rhombohedral MgSe2 (R-3m), +3.6% biaxial strain in the (0001) plane, other dimensions held by AM05 → electronic density of states near the Fermi level (within about 0.2 eV) 0.101 states/eV per atom, energy relative to the unstrained structure 18.18 meV atom⁻¹, average in-plane stress (tensile positive) 3.092 GPa
rhombohedral CaCu (R-3m) by r²SCAN → electronic density of states near the Fermi level (within about 0.2 eV) 0.551 states/eV per atom, Drude plasma frequency for light polarized along c 4.766 eV, orientation-averaged ρλ product 13.89 10⁻¹⁶ Ω m², bulk resistivity × MFP, basal plane 13.40 10⁻¹⁶ Ω m², c-axis resistivity–mean free path product 14.97 10⁻¹⁶ Ω m²
cubic Na2Rh (Fm-3m), at 4 GPa by r2SCAN+SOC → electronic density of states near the Fermi level (within about 0.2 eV) 1.169 states/eV per atom, maximum site-projected spin moment 0.082 μ_B, maximum absolute local orbital moment 0.038 μ_B
tetragonal Hf2NbBi (P4/mmm), on the lattice of Hf2NbSb by rSCAN → electronic density of states near the Fermi level (within about 0.2 eV) 0.564 states/eV per atom, mean magnitude of the group velocity on the Fermi surface 4.740 10⁵ m/s
tetragonal VFePtPd (I-4m2) by r²SCAN (remark: doubtful) → electronic density of states near the Fermi level (within about 0.2 eV) 0.678 states/eV per atom, mean magnitude of the group velocity on the Fermi surface 2.858 10⁵ m/s, spin polarization around the Fermi energy -61.97 %, maximum site-projected spin moment 3.120 μ_B
trigonal ZrNiZnAl (P-3m1) by r2SCAN+rVV10 → electronic density of states near the Fermi level (within about 0.2 eV) 0.446 states/eV per atom
tetragonal MoAl (P4/nmm) by GGA-PBEsol → electronic density of states near the Fermi level (within about 0.2 eV) 0.491 states/eV per atom, mean magnitude of the group velocity on the Fermi surface 4.537 10⁵ m/s, direction-averaged Drude plasma frequency 4.544 eV, basal-plane Drude plasma energy ħω_p 4.978 eV, Drude plasma frequency for light polarized along c 3.519 eV, orientation-averaged ρλ product 12.65 10⁻¹⁶ Ω m²
monoclinic BaPtSb2 (P2/m) by LDA → electronic density of states near the Fermi level (within about 0.2 eV) 0.157 states/eV per atom, mean magnitude of the group velocity on the Fermi surface 5.698 10⁵ m/s
V4GaGe (P4/mmm) by optB88-vdW → electronic density of states near the Fermi level (within about 0.2 eV) 0.774 states/eV per atom
V2Co (I4/mcm), on the lattice of Ta2Co by GGA-PBEsol → electronic density of states near the Fermi level (within about 0.2 eV) 1.550 states/eV per atom
hexagonal CrN (P-6m2) by HSE → electronic density of states near the Fermi level (within about 0.2 eV) 0.421 states/eV per atom, mean magnitude of the group velocity on the Fermi surface 6.523 10⁵ m/s
HfPSe (Immm) by GGA-PBEsol → electronic density of states near the Fermi level (within about 0.2 eV) 0.139 states/eV per atom, isotropic shear modulus μ (Hill approximation) 83.30 GPa, Hill-averaged Young's modulus 203.8 GPa, Voigt-Reuss-Hill Poisson ratio ν_VRH 0.223, longitudinal sound speed in the polycrystalline material 5.168 km s⁻¹, transverse sound velocity vt of the polycrystalline aggregate 3.085 km s⁻¹
TaPd6Zn (P4/mmm) by r²SCAN → electronic density of states near the Fermi level (within about 0.2 eV) 0.381 states/eV per atom
tetragonal Sc2InAlC (P4/mmm) by r²SCAN → electronic density of states near the Fermi level (within about 0.2 eV) 0.156 states/eV per atom, direction-averaged Drude plasma frequency 2.274 eV, basal-plane Drude plasma energy ħω_p 2.268 eV, Drude plasma frequency for light polarized along c 2.284 eV, orientation-averaged ρλ product 53.97 10⁻¹⁶ Ω m², bulk resistivity × MFP, basal plane 56.39 10⁻¹⁶ Ω m²
tetragonal Co2HfSi2 (I4/mmm), at 2 GPa by GGA-PBEsol → electronic density of states near the Fermi level (within about 0.2 eV) 0.497 states/eV per atom, isotropic shear modulus μ (Hill approximation) 117.9 GPa, Hill-averaged Young's modulus 299.2 GPa, elastic constant C11 338.5 GPa, elastic constant C12 149.4 GPa, elastic constant C13 149.3 GPa
trigonal LiAu2ZnAl (P3m1), on the lattice of MgAu2ZnAl by LDA → electronic density of states near the Fermi level (within about 0.2 eV) 0.341 states/eV per atom
cubic CdO (Fm-3m), -1.2% biaxial strain in the (001) plane by SCAN → electronic density of states near the Fermi level (within about 0.2 eV) 0.048 states/eV per atom, energy relative to the unstrained structure 2.704 meV atom⁻¹, average in-plane stress (tensile positive) -2.843 GPa
cubic MnNi3S4 (P-43m) by LAK → electronic density of states near the Fermi level (within about 0.2 eV) 0.548 states/eV per atom
orthorhombic SrYGa2 (Amm2) by SCAN+rVV10 (remark: doubtful: the average over energy may be far from the value at the Fermi level itself, and can even change the other way) → electronic density of states near the Fermi level (within about 0.2 eV) 0.584 states/eV per atom
orthorhombic MgPd5 (Cmmm) by GGA-PBEsol → electronic density of states near the Fermi level (within about 0.2 eV) 1.037 states/eV per atom
cubic ZrNi4Ag (F-43m), +2.4% biaxial strain in the (001) plane, other dimensions held by GGA-PBEsol → electronic density of states near the Fermi level (within about 0.2 eV) 0.736 states/eV per atom, direction-averaged Drude plasma frequency 3.409 eV, basal-plane Drude plasma energy ħω_p 3.374 eV, Drude plasma frequency for light polarized along c 3.476 eV, orientation-averaged ρλ product 12.79 10⁻¹⁶ Ω m², bulk resistivity × MFP, basal plane 12.97 10⁻¹⁶ Ω m²
trigonal Nb2C (P-3m1) by HSE → electronic density of states near the Fermi level (within about 0.2 eV) 0.217 states/eV per atom
hexagonal W2P3 (P-6m2) by rev-vdW-DF2 → electronic density of states near the Fermi level (within about 0.2 eV) 0.248 states/eV per atom
hexagonal Mo4AlSnC2 (P-6m2), on the lattice of Nb4AlSnC2 by r2SCAN+SOC → electronic density of states near the Fermi level (within about 0.2 eV) 0.722 states/eV per atom